Calculated properties

* MgZnO2 (space group Pmc21), Co on Mg's site, an ordered alloy: DFT (r2SCAN) distance from the Co atom to its nearest neighbour, O (charge +2) 1.83 Å, displacement of the Co atom from the lattice site (charge +2) 0.02 Å, distance from the Co atom to its nearest neighbour, O (charge +1) 1.88 Å, displacement of the Co atom from the lattice site (charge +1) 0.00 Å, distance from the Co atom to its nearest neighbour, O (charge 0) 1.98 Å, displacement of the Co atom from the lattice site (charge 0) 0.01 Å